Relaxed structures from a DFT study of CH3CHI adsorbed on Ir(111) precovered with 3.1 acac per nm²

They can include metastable forms and reference structures, such as a clean host or a free molecule. Learned potentials proposed many of the starting structures, and made any amorphous part.

A slab (C27H39IIr150O10), relaxed in rev-vdW-DF2 with the first 100 atoms held:
227
Lattice="13.643 0 0 -6.8215 11.8152 0 0 0 30" pbc="T T F"
Ir 1.364 0.788 6
Ir 4.093 0.788 6
Ir 6.821 0.788 6
Ir 9.55 0.788 6
Ir 12.279 0.788 6
Ir 0 3.151 6
Ir 2.729 3.151 6
Ir 5.457 3.151 6
Ir 8.186 3.151 6
Ir 10.914 3.151 6
Ir -1.364 5.514 6
Ir 1.364 5.514 6
Ir 4.093 5.514 6
Ir 6.822 5.514 6
Ir 9.55 5.514 6
Ir -2.729 7.877 6
Ir 0 7.877 6
Ir 2.729 7.877 6
Ir 5.457 7.877 6
Ir 8.186 7.877 6
Ir -4.093 10.24 6
Ir -1.364 10.24 6
Ir 1.364 10.24 6
Ir 4.093 10.24 6
Ir 6.822 10.24 6
Ir 0 0 8.228
Ir 2.729 0 8.228
Ir 5.457 0 8.228
Ir 8.186 0 8.228
Ir 10.914 0 8.228
Ir -1.364 2.363 8.228
Ir 1.364 2.363 8.228
Ir 4.093 2.363 8.228
Ir 6.822 2.363 8.228
Ir 9.55 2.363 8.228
Ir -2.729 4.726 8.228
Ir 0 4.726 8.228
Ir 2.729 4.726 8.228
Ir 5.457 4.726 8.228
Ir 8.186 4.726 8.228
Ir -4.093 7.089 8.228
Ir -1.364 7.089 8.228
Ir 1.364 7.089 8.228
Ir 4.093 7.089 8.228
Ir 6.821 7.089 8.228
Ir -5.457 9.452 8.228
Ir -2.729 9.452 8.228
Ir 0 9.452 8.228
Ir 2.729 9.452 8.228
Ir 5.457 9.452 8.228
Ir 0 1.575 10.456
Ir 2.729 1.575 10.456
Ir 5.457 1.575 10.456
Ir 8.186 1.575 10.456
Ir 10.914 1.575 10.456
Ir -1.364 3.938 10.456
Ir 1.364 3.938 10.456
Ir 4.093 3.938 10.456
Ir 6.822 3.938 10.456
Ir 9.55 3.938 10.456
Ir -2.729 6.301 10.456
Ir 0 6.301 10.456
Ir 2.729 6.301 10.456
Ir 5.457 6.301 10.456
Ir 8.186 6.301 10.456
Ir -4.093 8.665 10.456
Ir -1.364 8.665 10.456
Ir 1.364 8.665 10.456
Ir 4.093 8.665 10.456
Ir 6.821 8.665 10.456
Ir -5.457 11.027 10.456
Ir -2.729 11.027 10.456
Ir 0 11.027 10.456
Ir 2.729 11.027 10.456
Ir 5.457 11.027 10.456
Ir 1.364 0.788 12.684
Ir 4.093 0.788 12.684
Ir 6.821 0.788 12.684
Ir 9.55 0.788 12.684
Ir 12.279 0.788 12.684
Ir 0 3.151 12.684
Ir 2.729 3.151 12.684
Ir 5.457 3.151 12.684
Ir 8.186 3.151 12.684
Ir 10.914 3.151 12.684
Ir -1.364 5.514 12.684
Ir 1.364 5.514 12.684
Ir 4.093 5.514 12.684
Ir 6.822 5.514 12.684
Ir 9.55 5.514 12.684
Ir -2.729 7.877 12.684
Ir 0 7.877 12.684
Ir 2.729 7.877 12.684
Ir 5.457 7.877 12.684
Ir 8.186 7.877 12.684
Ir -4.093 10.24 12.684
Ir -1.364 10.24 12.684
Ir 1.364 10.24 12.684
Ir 4.093 10.24 12.684
Ir 6.822 10.24 12.684
Ir 0.005 0.005 14.883
Ir 2.741 0.001 14.909
Ir 1.364 2.359 14.931
Ir 4.095 2.362 14.928
Ir 6.811 2.372 14.899
Ir 9.523 2.355 14.933
Ir 12.268 2.359 14.942
Ir -0.012 4.715 14.932
Ir 2.719 4.719 14.936
Ir 5.447 4.723 14.895
Ir 8.181 4.728 14.912
Ir 10.905 4.719 14.905
Ir -4.085 7.1 14.886
Ir -1.355 7.063 14.908
Ir 1.365 7.076 14.899
Ir 4.084 7.097 14.917
Ir 6.828 7.103 14.861
Ir -2.72 9.449 14.9
Ir 0.002 9.444 14.894
Ir 2.733 9.447 14.902
Ir -5.435 9.457 14.907
Ir 5.455 9.468 14.923
Ir 4.088 11.811 14.938
Ir 5.451 0.001 14.95
Ir 1.339 11.811 14.951
Ir 5.503 6.338 17.034
Ir 1.378 8.643 17.037
Ir 6.87 8.648 17.049
Ir 2.737 1.584 17.099
Ir 8.144 1.557 17.087
Ir 10.877 1.606 17.109
Ir -1.386 3.946 17.109
Ir 1.347 3.922 17.111
Ir 4.088 3.941 17.09
Ir 6.799 4.019 17.141
Ir 9.525 3.972 17.126
Ir -2.752 6.311 17.056
Ir 2.763 6.319 17.103
Ir 8.195 6.354 17.072
Ir -1.347 8.61 17.087
Ir -5.462 11.031 17.09
Ir -2.761 11.049 17.097
Ir -0.02 10.966 17.12
Ir 2.722 10.994 17.133
Ir 5.452 11.049 17.075
Ir -0.019 1.549 17.166
Ir 5.496 1.607 17.188
Ir 0.021 6.295 17.207
Ir -4.056 8.676 17.242
Ir 4.167 8.661 17.225
O 5.636 11.511 19.01
C -0.142 0.585 19.115
O 7.68 1.568 19.064
C 6.364 2.028 19.136
C -1.746 8.758 19.12
C -3.196 9.303 19.136
O -3.055 10.696 19.099
C -5.665 11.548 19.121
O 2.802 1.46 19.195
O 10.499 1.669 19.211
C 6.438 3.584 19.187
O 1.185 3.871 19.215
C 9.666 3.921 19.237
O 4.112 4.121 19.182
O -1.596 4.197 19.237
O 2.706 6.409 19.198
O -0.182 10.611 19.235
C 0.339 6.133 19.313
C 4.261 8.756 19.264
H -1.737 7.788 19.635
H 3.599 7.989 19.649
C 5.238 4.189 19.743
H 8.835 4.448 19.715
C 10.915 4.573 19.688
H -5.881 10.643 19.7
C 2.236 0.489 19.766
C 9.817 2.541 19.798
H 7.289 3.857 19.822
C 1.629 6.681 19.804
C -0.846 9.72 19.81
I 2.911 10.558 19.763
C 0.593 4.755 19.874
H -0.471 6.59 19.891
H 6.063 7.846 19.896
H 6.165 9.629 19.867
C 5.514 8.783 20.105
H 5.438 0.374 20.185
H -1.2 2.109 20.211
H -5.071 9.125 20.246
C 5.649 1.433 20.338
C -0.335 1.455 20.337
H -4.042 7.695 20.268
C -4.03 8.79 20.302
H 4.695 1.945 20.508
H 0.554 2.066 20.503
C -2.779 5.397 20.947
H 5.977 5.734 21.011
H -2.041 6.209 20.955
H 1.807 8.463 20.951
C 5.296 4.869 21.08
H 9.861 5.816 21.096
C 1.744 7.374 21.13
C 2.492 0.346 21.248
H 13.137 0.801 21.214
H 6.294 1.546 21.232
C 9.455 2.276 21.235
H 5.275 8.812 21.185
H 9.097 1.245 21.342
H -3.606 9.117 21.272
C -0.779 9.715 21.314
C 0.431 4.502 21.356
H 4.299 5.218 21.379
H -3.314 11.776 21.402
H -0.195 3.618 21.522
H 8.692 2.978 21.596
H 2.672 7.075 21.64
H 2.431 1.334 21.729
H -0.939 8.711 21.729
H 0.171 10.14 21.665
H -1.597 10.358 21.685
H -5.049 11.479 21.718
H 5.708 4.186 21.84
H 1.423 4.291 21.791
H -2.559 4.742 21.81
H 0.883 7.191 21.78
H 10.361 2.383 21.86
H -0.015 5.352 21.879

A slab (C27H39IIr150O10), relaxed in rev-vdW-DF2 with the first 100 atoms held:
227
Lattice="13.643 0 0 -6.8215 11.8152 0 0 0 30" pbc="T T F"
Ir 1.364 0.788 6
Ir 4.093 0.788 6
Ir 6.821 0.788 6
Ir 9.55 0.788 6
Ir 12.279 0.788 6
Ir 0 3.151 6
Ir 2.729 3.151 6
Ir 5.457 3.151 6
Ir 8.186 3.151 6
Ir 10.914 3.151 6
Ir -1.364 5.514 6
Ir 1.364 5.514 6
Ir 4.093 5.514 6
Ir 6.822 5.514 6
Ir 9.55 5.514 6
Ir -2.729 7.877 6
Ir 0 7.877 6
Ir 2.729 7.877 6
Ir 5.457 7.877 6
Ir 8.186 7.877 6
Ir -4.093 10.24 6
Ir -1.364 10.24 6
Ir 1.364 10.24 6
Ir 4.093 10.24 6
Ir 6.822 10.24 6
Ir 0 0 8.228
Ir 2.729 0 8.228
Ir 5.457 0 8.228
Ir 8.186 0 8.228
Ir 10.914 0 8.228
Ir -1.364 2.363 8.228
Ir 1.364 2.363 8.228
Ir 4.093 2.363 8.228
Ir 6.822 2.363 8.228
Ir 9.55 2.363 8.228
Ir -2.729 4.726 8.228
Ir 0 4.726 8.228
Ir 2.729 4.726 8.228
Ir 5.457 4.726 8.228
Ir 8.186 4.726 8.228
Ir -4.093 7.089 8.228
Ir -1.364 7.089 8.228
Ir 1.364 7.089 8.228
Ir 4.093 7.089 8.228
Ir 6.821 7.089 8.228
Ir -5.457 9.452 8.228
Ir -2.729 9.452 8.228
Ir 0 9.452 8.228
Ir 2.729 9.452 8.228
Ir 5.457 9.452 8.228
Ir 0 1.575 10.456
Ir 2.729 1.575 10.456
Ir 5.457 1.575 10.456
Ir 8.186 1.575 10.456
Ir 10.914 1.575 10.456
Ir -1.364 3.938 10.456
Ir 1.364 3.938 10.456
Ir 4.093 3.938 10.456
Ir 6.822 3.938 10.456
Ir 9.55 3.938 10.456
Ir -2.729 6.301 10.456
Ir 0 6.301 10.456
Ir 2.729 6.301 10.456
Ir 5.457 6.301 10.456
Ir 8.186 6.301 10.456
Ir -4.093 8.665 10.456
Ir -1.364 8.665 10.456
Ir 1.364 8.665 10.456
Ir 4.093 8.665 10.456
Ir 6.821 8.665 10.456
Ir -5.457 11.027 10.456
Ir -2.729 11.027 10.456
Ir 0 11.027 10.456
Ir 2.729 11.027 10.456
Ir 5.457 11.027 10.456
Ir 1.364 0.788 12.684
Ir 4.093 0.788 12.684
Ir 6.821 0.788 12.684
Ir 9.55 0.788 12.684
Ir 12.279 0.788 12.684
Ir 0 3.151 12.684
Ir 2.729 3.151 12.684
Ir 5.457 3.151 12.684
Ir 8.186 3.151 12.684
Ir 10.914 3.151 12.684
Ir -1.364 5.514 12.684
Ir 1.364 5.514 12.684
Ir 4.093 5.514 12.684
Ir 6.822 5.514 12.684
Ir 9.55 5.514 12.684
Ir -2.729 7.877 12.684
Ir 0 7.877 12.684
Ir 2.729 7.877 12.684
Ir 5.457 7.877 12.684
Ir 8.186 7.877 12.684
Ir -4.093 10.24 12.684
Ir -1.364 10.24 12.684
Ir 1.364 10.24 12.684
Ir 4.093 10.24 12.684
Ir 6.822 10.24 12.684
Ir 5.456 0.011 14.878
Ir 8.191 0.012 14.922
Ir -1.363 2.367 14.89
Ir 1.374 2.379 14.883
Ir 4.095 2.369 14.897
Ir 6.823 2.353 14.923
Ir 9.564 2.359 14.924
Ir -2.709 4.74 14.917
Ir 5.458 4.741 14.908
Ir 8.198 4.725 14.905
Ir -4.09 7.084 14.945
Ir -1.354 7.094 14.924
Ir 1.352 7.084 14.935
Ir 6.819 7.088 14.936
Ir 5.459 9.441 14.919
Ir -5.456 9.46 14.918
Ir -2.73 9.453 14.873
Ir -0.01 9.459 14.892
Ir 2.719 9.45 14.9
Ir -6.814 11.808 14.884
Ir -4.099 11.813 14.896
Ir 4.088 11.792 14.919
Ir 0.013 4.724 14.965
Ir 2.746 4.752 14.962
Ir 4.099 7.099 14.95
Ir 10.923 1.525 17.038
Ir 0.04 1.596 17.011
Ir 6.836 3.938 17.039
Ir -4.08 8.692 17.038
Ir -2.701 11.052 17.02
Ir 2.719 1.557 17.11
Ir 1.375 3.914 17.14
Ir 9.576 3.944 17.116
Ir 4.15 3.964 17.081
Ir -0.033 6.282 17.148
Ir 2.712 6.343 17.124
Ir 8.191 6.265 17.131
Ir 1.31 8.685 17.081
Ir 4.138 8.69 17.094
Ir 6.839 8.676 17.099
Ir 5.477 11.036 17.07
Ir -0.027 11.06 17.059
Ir 5.433 1.556 17.204
Ir 8.198 1.579 17.157
Ir -1.395 3.868 17.201
Ir -2.694 6.326 17.171
Ir -1.39 8.709 17.178
Ir 2.698 10.962 17.203
Ir -5.456 11.057 17.174
Ir 5.441 6.272 17.297
O 11.311 1.733 18.984
O 4.679 3.564 19.006
O -3.626 8.969 18.983
C 3.154 1.768 19.134
C 4.648 2.187 19.113
C 11.501 3.106 19.104
C 10.078 3.71 19.148
C -2.324 8.512 19.097
C 1.658 8.919 19.117
O 4.008 9.145 19.071
C 2.848 9.905 19.139
O 5.584 11.246 19.135
O 2.507 6.652 19.199
C -2.435 6.939 19.203
O 7.14 8.704 19.178
O 8.451 1.895 19.279
O 1.692 3.713 19.253
O -0.147 6.307 19.305
C -5.682 10.939 19.294
C 5.531 6.393 19.361
H 5.581 7.464 19.578
H 0.808 9.384 19.628
H 3.09 0.825 19.694
H 10.118 4.66 19.702
I 7.72 5.829 19.729
C 2.357 2.821 19.827
C 9.164 2.753 19.847
H -3.338 6.743 19.808
C 2.053 7.655 19.79
C 7.807 9.55 19.816
C 6.637 11.445 19.783
C -1.252 6.46 19.89
H -4.876 11.418 19.861
H -1.586 10.328 19.965
H -0.4 2.548 20.145
H 3.555 11.701 20.124
H 6.517 1.966 20.17
C -1.165 3.325 20.245
H -0.641 4.276 20.199
C -1.682 9.27 20.249
C 5.466 1.686 20.291
H 3.796 5.523 20.327
C 2.828 10.898 20.288
H 5.408 0.591 20.36
H 1.826 11.341 20.381
C 4.855 5.693 20.54
H -0.691 8.889 20.516
H 5.296 4.722 20.782
H -2.331 9.206 21.145
C 13.297 0.155 21.183
H 5.086 2.12 21.235
H -1.656 3.208 21.23
H 8.739 8.239 21.214
C 8.202 9.196 21.224
H 3.083 10.378 21.234
H 12.381 0.751 21.251
C 2.391 2.899 21.332
C 2.016 7.592 21.291
C 9.16 2.719 21.353
C -1.307 6.262 21.384
H 4.938 6.351 21.425
H 0.523 0.749 21.497
H 3.253 3.529 21.613
H -2.129 5.577 21.638
H 2.013 6.552 21.641
H 9.945 2.01 21.671
H 8.198 2.352 21.734
H 1.478 3.375 21.716
H 1.155 8.141 21.695
H 2.928 8.088 21.668
H -4.81 9.973 21.674
H 2.539 1.912 21.792
H 9.39 3.703 21.784
H -0.363 5.864 21.774
H 7.298 9.056 21.841
H -1.534 7.221 21.875
H 6.385 11.121 21.882

A slab (C25H35Ir150O10), relaxed in rev-vdW-DF2 with the first 100 atoms held:
220
Lattice="13.643 0 0 -6.8215 11.8152 0 0 0 30" pbc="T T F"
Ir 1.364 0.788 6
Ir 4.093 0.788 6
Ir 6.821 0.788 6
Ir 9.55 0.788 6
Ir 12.279 0.788 6
Ir 0 3.151 6
Ir 2.729 3.151 6
Ir 5.457 3.151 6
Ir 8.186 3.151 6
Ir 10.914 3.151 6
Ir -1.364 5.514 6
Ir 1.364 5.514 6
Ir 4.093 5.514 6
Ir 6.822 5.514 6
Ir 9.55 5.514 6
Ir -2.729 7.877 6
Ir 0 7.877 6
Ir 2.729 7.877 6
Ir 5.457 7.877 6
Ir 8.186 7.877 6
Ir -4.093 10.24 6
Ir -1.364 10.24 6
Ir 1.364 10.24 6
Ir 4.093 10.24 6
Ir 6.822 10.24 6
Ir 0 0 8.228
Ir 2.729 0 8.228
Ir 5.457 0 8.228
Ir 8.186 0 8.228
Ir 10.914 0 8.228
Ir -1.364 2.363 8.228
Ir 1.364 2.363 8.228
Ir 4.093 2.363 8.228
Ir 6.822 2.363 8.228
Ir 9.55 2.363 8.228
Ir -2.729 4.726 8.228
Ir 0 4.726 8.228
Ir 2.729 4.726 8.228
Ir 5.457 4.726 8.228
Ir 8.186 4.726 8.228
Ir -4.093 7.089 8.228
Ir -1.364 7.089 8.228
Ir 1.364 7.089 8.228
Ir 4.093 7.089 8.228
Ir 6.821 7.089 8.228
Ir -5.457 9.452 8.228
Ir -2.729 9.452 8.228
Ir 0 9.452 8.228
Ir 2.729 9.452 8.228
Ir 5.457 9.452 8.228
Ir 0 1.575 10.456
Ir 2.729 1.575 10.456
Ir 5.457 1.575 10.456
Ir 8.186 1.575 10.456
Ir 10.914 1.575 10.456
Ir -1.364 3.938 10.456
Ir 1.364 3.938 10.456
Ir 4.093 3.938 10.456
Ir 6.822 3.938 10.456
Ir 9.55 3.938 10.456
Ir -2.729 6.301 10.456
Ir 0 6.301 10.456
Ir 2.729 6.301 10.456
Ir 5.457 6.301 10.456
Ir 8.186 6.301 10.456
Ir -4.093 8.665 10.456
Ir -1.364 8.665 10.456
Ir 1.364 8.665 10.456
Ir 4.093 8.665 10.456
Ir 6.821 8.665 10.456
Ir -5.457 11.027 10.456
Ir -2.729 11.027 10.456
Ir 0 11.027 10.456
Ir 2.729 11.027 10.456
Ir 5.457 11.027 10.456
Ir 1.364 0.788 12.684
Ir 4.093 0.788 12.684
Ir 6.821 0.788 12.684
Ir 9.55 0.788 12.684
Ir 12.279 0.788 12.684
Ir 0 3.151 12.684
Ir 2.729 3.151 12.684
Ir 5.457 3.151 12.684
Ir 8.186 3.151 12.684
Ir 10.914 3.151 12.684
Ir -1.364 5.514 12.684
Ir 1.364 5.514 12.684
Ir 4.093 5.514 12.684
Ir 6.822 5.514 12.684
Ir 9.55 5.514 12.684
Ir -2.729 7.877 12.684
Ir 0 7.877 12.684
Ir 2.729 7.877 12.684
Ir 5.457 7.877 12.684
Ir 8.186 7.877 12.684
Ir -4.093 10.24 12.684
Ir -1.364 10.24 12.684
Ir 1.364 10.24 12.684
Ir 4.093 10.24 12.684
Ir 6.822 10.24 12.684
Ir 0.004 0.009 14.893
Ir 2.738 0.003 14.919
Ir 8.153 0.006 14.936
Ir 10.927 0.007 14.92
Ir 1.36 2.361 14.943
Ir 4.09 2.361 14.935
Ir 6.81 2.376 14.901
Ir 9.523 2.361 14.941
Ir -0.01 4.717 14.943
Ir 2.722 4.716 14.929
Ir 5.452 4.718 14.896
Ir 8.192 4.726 14.925
Ir 10.909 4.718 14.914
Ir -4.082 7.101 14.888
Ir -1.354 7.066 14.911
Ir 1.361 7.071 14.89
Ir 4.095 7.084 14.883
Ir 6.838 7.102 14.866
Ir -0.007 9.442 14.888
Ir -5.433 9.458 14.915
Ir -2.722 9.452 14.904
Ir 2.726 9.451 14.872
Ir 5.474 9.481 14.907
Ir 5.448 0.001 14.959
Ir 12.27 2.362 14.952
Ir 5.5 6.355 17.034
Ir 1.4 8.673 17.035
Ir 4.106 8.665 17.046
Ir 2.712 10.985 17.048
Ir 8.141 1.541 17.092
Ir 2.726 1.581 17.112
Ir 10.874 1.583 17.107
Ir -1.374 3.944 17.126
Ir 1.351 3.932 17.114
Ir 4.088 3.942 17.095
Ir 6.804 4.021 17.13
Ir -2.746 6.315 17.054
Ir 2.788 6.327 17.071
Ir 8.198 6.356 17.078
Ir -1.35 8.62 17.092
Ir 6.835 8.651 17.064
Ir -5.478 11.025 17.1
Ir 0.001 10.966 17.136
Ir 5.411 11.01 17.122
Ir -2.766 11.051 17.108
Ir -0.041 1.525 17.186
Ir 5.491 1.612 17.188
Ir 9.539 3.97 17.165
Ir 0.044 6.319 17.203
Ir -4.055 8.674 17.234
C -0.196 0.543 19.141
O 7.662 1.58 19.062
C 6.353 2.06 19.132
C -1.748 8.771 19.125
C -3.204 9.29 19.139
O -3.075 10.687 19.112
C -5.71 11.519 19.138
O 5.588 11.454 19.067
O 2.756 1.438 19.209
O 10.453 1.528 19.181
C 6.451 3.608 19.184
O 1.292 3.993 19.213
O 4.13 4.169 19.186
O 2.876 6.665 19.151
C 9.727 3.83 19.29
O -1.537 4.224 19.255
C 0.509 6.289 19.306
O -0.136 10.596 19.267
H -1.717 7.799 19.639
C 5.274 4.277 19.711
C 1.772 7.02 19.66
H -5.935 10.605 19.702
C 2.193 0.463 19.778
C 9.832 2.418 19.803
H 7.315 3.881 19.801
H 8.901 4.339 19.798
C 10.974 4.48 19.758
C -0.868 9.753 19.831
C 0.815 4.933 19.878
H -0.309 6.725 19.894
H 5.405 0.414 20.17
H 12.365 2.058 20.231
H -5.104 9.041 20.194
C -0.365 1.47 20.331
C 5.62 1.472 20.325
H -4.015 7.655 20.258
C -4.051 8.751 20.285
H 1.777 9.047 20.309
H 0.486 2.154 20.399
H 4.668 1.993 20.479
H 6.053 5.957 20.748
C 1.863 8.041 20.755
C 5.381 5.106 20.957
C -2.711 5.295 21.023
H -1.935 6.071 21.032
H 6.253 1.584 21.228
C 9.449 2.099 21.222
H 4.399 5.495 21.249
H 9.946 5.752 21.167
H 2.861 7.982 21.214
C 2.451 0.324 21.259
H -0.435 0.863 21.254
H 9.161 1.043 21.287
H -3.67 9.099 21.265
C -0.902 9.797 21.337
H 3.521 0.151 21.429
C 0.751 4.726 21.371
H 1.084 7.922 21.517
H 8.629 2.738 21.574
H 0.062 3.9 21.602
H -1.801 10.365 21.628
H 1.751 4.429 21.727
H -0.021 10.313 21.737
H -4.953 11.319 21.695
H 2.184 1.266 21.762
H 5.83 4.521 21.777
H -1.001 8.793 21.772
H 10.326 2.26 21.877
H -2.526 4.627 21.885
H 0.426 5.627 21.905
